Calculated properties

Calculations on Hf₃NPd(130) surface (Cmcm) with r2SCAN meta-GGA yield a vacuum work function of 3.92 eV.
With r2SCAN meta-GGA, we obtain for O₅ScTi₂ (C2/c) an atomic volume of 11.1 Å³/atom.
Calculations on MgNb₃O₈ (Cm) with r2SCAN meta-GGA yield a computed bandgap energy of 0.15 eV.
With r2SCAN+rVV10, we obtain for Ag2Ga2Se3S (C2) a volumetric mass density of 5.55 g/cm³, a signed distance to the hull of all other phases (positive above) of 1 meV per atom and a cohesive energy E_c of 3.49 eV/atom.
With r2SCANh, we obtain for ordered Y₂Hf₀.₂₅Ti₀.₇₅SnO₇ (P2/m) a formation energy from the elements of -3.29 eV/atom.
With r2SCAN meta-GGA, we obtain for Ni₃Pt₄Zn (I4/mmm) a max. atomic moment of 1.01 μ_B, a J_s of 0.41 T, an absolute spin polarisation at the Fermi level of 52 % and an energy of the lowest non-ferromagnetic order relative to the ferromagnetic state of 17 meV per magnetic atom.
With r2SCAN meta-GGA, we obtain for GeIrTe (Pbca) a bulk modulus B of 137 GPa.
Calculations on InRh₃Sc₂ (R3̄m) with r2SCAN meta-GGA yield a net spin moment of 0.00 μB per atom.
With r2SCAN meta-GGA, we obtain for CHf₄In₂N (P3̄m1) a net spin moment of 0.00 μB per atom.
Calculations on NaMgP (P4/nmm) with r2SCAN meta-GGA yield a shear modulus of elasticity of 25 GPa and a Young's modulus E of 62 GPa.
With r2SCAN+rVV10, we obtain for the (101) surface of Hf3Ge (P42/n) a γ_surf of 2.26 J m⁻².
With HSE06 hybrid DFT, we obtain for AlTe₂Tl (I4/mcm) a computed smallest direct band-gap energy E_g,dir of 1.10 eV and a computed SOC-corrected band gap of 0.87 eV.
With r2SCAN meta-GGA, we obtain for BHf(010) surface (Cmcm) a vacuum work function of 3.49 eV.
Calculations on MoRe₂Ti(110) surface (Fm3̄m) with r2SCAN+rVV10 yield a vacuum work function of 4.85 eV.
With HSE06 hybrid DFT, we obtain for powellite (CaMoO₄) a minimum vertical separation between the two lowest conduction bands near the CBM (HSE06, up to 5 eV) of 0.27 eV.
With r2SCAN meta-GGA, we obtain for Hf7TiO16 (P1) a formation energy from the elements of -3.70 eV/atom.